DFT results

At the r2SCAN level, a (10-10) slab of Sc3MgAg4 (No. 166) shows a specific surface energy of 1.31 J/m².
At the PBEsol level, a (100) slab of gamma-Cu5Zn8 shows a specific surface energy of 1.57 J/m².
At the r2SCAN level, a (0001) slab of HgGa4As4Se (No. 160) shows a specific surface energy of 0.59 J/m².
According to r2SCAN, the (331) surface of Ni2NbSn (Fm-3m) (no spin) has a specific surface energy of 1.51 J/m².
At the r²SCAN+rVV10 level, a (10-1) slab of Pb2BrCl3 (No. 12) shows a specific surface energy of 0.11 J/m².
According to r²SCAN+rVV10, a (20-1) slab of Nd2NI3 (No. 12) has a specific surface energy of 0.12 J/m².
According to r²SCAN+D4, the (10-1) surface of As2TeSe6 (C2/m) has a specific surface energy of 0.19 J/m².
At the RPBE level, the (11-20) surface of AgGeAsSe (R3m) shows a specific surface energy of 0.15 J/m².
At the r2SCAN level, a (010) slab of Sc5GeS5 (No. 12) shows a specific surface energy of 0.62 J/m².
At the r²SCAN+rVV10 level, a (010) slab of YSb15Br48 (No. 8) shows a specific surface energy of 0.21 J/m².
At the r²SCAN+rVV10 level, the (01-11) surface of α-Ta2C (P-3m1) shows a specific surface energy of 3.01 J/m².
At the r2SCAN level, a (11-20) slab of Ni2Ga3Ge (No. 160) (no spin) shows a specific surface energy of 1.27 J/m².
At the PBEsol level, a (100) slab of MoZn7 (No. 225) shows a specific surface energy of 1.40 J/m².
At the r²SCAN+D4 level, a (201) slab of Nd3GaC3 (No. 51) shows a specific surface energy of 1.41 J/m².
According to r2SCAN, a (110) slab of MoFe2B4 (No. 71) has a specific surface energy of 2.15 J/m².
According to r²SCAN+rVV10, a (11-1) slab of Ag2TeS3 (No. 9) has a specific surface energy of 0.44 J/m².